According to CCSD(T)//ωB97X-D3(BJ), the gas-phase dissociative electron attachment e⁻ + TeCl(NHtBu) → Te(NHtBu) + Cl⁻ (remark: not checked against measurements) has a thermochemical threshold energy at 0 K of -0.77 eV.

At the CCSD(T)//ωB97X-D3(BJ) level, the ionizing electron–Si(NiPr2) collision yielding neutral Si, a rearranged NiPr2 cation and 2 free electrons in the gas phase (remark: not checked against measurements) shows a thermochemical threshold energy at 0 K of 8.56 eV.

According to r2SCAN-D4//ωB97X-D3(BJ), the gas-phase ion-pair formation e⁻ + Co(CO)(NO)(py) → Co(NO)(py)⁻ (rearranged) + CO⁺ + e⁻ (py: pyridine) (remark: not checked against measurements) has a thermochemical threshold energy at 0 K of 14.62 eV.

According to ωB97M-V//ωB97X-D3(BJ), the gas-phase dissociative electron attachment e⁻ + LaH(iPr)2 → LaH(iPr) + iPr⁻ (remark: not checked against measurements) has a thermochemical threshold energy at 0 K of 2.87 eV.

According to CCSD(T)//ωB97X-D3(BJ), the formation of the ReOF3⁺/O⁻ ion pair in electron collisions with free ReO2F3 molecules (remark: not checked against measurements; some of this molecule's thresholds have a large triples correction) has a thermochemical threshold energy at 0 K of 14.08 eV.

At the PBE0-D3(BJ)//ωB97X-D3(BJ) level, the gas-phase dissociative electron attachment e⁻ + GaMe2(hmds) → GaMe(hmds)⁻ + CH3 (hmds: bis(trimethylsilyl)amido) (remark: not checked against measurements) shows a thermochemical threshold energy at 0 K of 1.66 eV.

According to CCSD(T)//ωB97X-D3(BJ), the gas-phase dissociative ionization e⁻ + SiMe2F(NHSiMe3) → SiMe2F⁺ + NHSiMe3 + 2 e⁻ (remark: not checked against measurements) has a thermochemical threshold energy at 0 K of 11.99 eV.

At the B2GP-PLYP-D3(BJ)//ωB97X-D3(BJ) level, the gas-phase dissociative ionization e⁻ + Nb(SiMe3)Cl4 → Nb(SiMe3)Cl3 + Cl⁺ + 2 e⁻ (remark: not checked against measurements) shows a thermochemical threshold energy at 0 K of 16.34 eV.

At the r2SCAN-D4//ωB97X-D3(BJ) level, the gas-phase ion-pair formation e⁻ + SeMePh → SeMe⁻ + Ph⁺ + e⁻ (remark: not checked against measurements) shows a thermochemical threshold energy at 0 K of 9.56 eV.

At the r2SCAN-D4//ωB97X-D3(BJ) level, the gas-phase dissociative electron attachment e⁻ + Y(NH2)(NMe2)2 → Y(NH2)(NMe2)⁻ + NMe2 (remark: not checked against measurements) shows a thermochemical threshold energy at 0 K of 2.76 eV.

At the PBE0-D3(BJ)//ωB97X-D3(BJ) level, the gas-phase dissociative ionization e⁻ + TiCl2(NMe2) → TiCl2 + NMe2⁺ (rearranged) + 2 e⁻ (remark: not checked against measurements) shows a thermochemical threshold energy at 0 K of 9.27 eV.

According to B2GP-PLYP-D3(BJ)//ωB97X-D3(BJ), the gas-phase ion-pair formation e⁻ + Y(vinyl)3 → Y(vinyl)2⁺ + C2H3⁻ + e⁻ (remark: not checked against measurements) has a thermochemical threshold energy at 0 K of 8.24 eV.